Formula  Symmetry  Case  Functional  Remark  Result
interstitial F in a stack of amorphous HfO2 between Ru(0001) electrodes  -  2.1 Å from the electrode's outer plane at interface 1, 10.5×10¹³ per cm²  r²SCAN  one site in one model; includes a wider rearrangement of the stack; not checked against measurements  formation energy at the electrode's Fermi level (against F2 molecules) -4.66 eV
adsorbate-free Cu(111)  -  band of the bend of NH bonded to C and two Cu (the 3rd highest in wavenumber of 4 such; one mode per cell) at the reacting site after the step aniline → NHPh* + H* (aniline dissociates at a bond to H), simulation cell of 0.9 nm²  r²SCAN+rVV10  not checked against measurements; the product may have lower forms  infrared intensity (per cell, field normal to the surface) 7.2 km/mol
gas-phase dissociative ionization e⁻ + Rh(NMe2)3 → Rh(NMe2)2 + NMe2⁺ + 2 e⁻  -  -  B2GP-PLYP-D3(BJ)//ωB97X-D3(BJ)  not checked against measurements; a ground state's spin is unsure; the ion is taken intact, though it has a lower isomer  thermochemical threshold energy at 0 K 11.55 eV
gaseous YCl3(OH2)⁺  -  doublet, cation of: aquatrichloroyttrium  ωB97X-D3(BJ)  -  zero-point energy 0.759 eV; lowest harmonic wavenumber 16 cm-1; highest harmonic wavenumber 3836 cm-1
SiCl₄ over Ru(0001) partly covered by a (2×2) O adlayer of one-quarter monolayer in hcp threefold hollows  -  coverage 0.99 per nm², reacted: split into SiCl2 (on O and Ru) and 2 × Cl (on Ru), 2 Si-Cl bonds opened  rev-vdW-DF2  not checked against measurements; other products may be lower  reactive adsorption energy from the gas (negative if exothermic) -2.67 eV
Al₃Sc  Pm3̄m  interstitial I diffusion, in its equilibrium configuration I kicks out a host Al atom and occupies its site  PBEsol on rescaled r²SCAN geometries  not checked against measurements; the small cell strains the interstitial, raising its energy; the small cell strains the saddle, raising its energy  migration barrier for diffusion in three dimensions (without zero-point energy) 1.23 eV; migration barrier for diffusion in three dimensions (with zero-point energy from r2SCAN) 1.22 eV
gaseous SFBr⁺  -  doublet, cation of: bromofluorosulfur  ωB97X-D3(BJ)  -  zero-point energy 0.109 eV
loss of one Cl atom from adsorbed Al(CH₃)₃Cl to the Al/Ir-terminated IrAl(110) surface, leaving Al(CH₃)₃* and Cl*  -  -  rev-vdW-DF2  this method puts whole depositions too far uphill; a bond is so stretched that an adsorbate may be little more than its pieces  reaction energy (each species adsorbed separately) -0.49 eV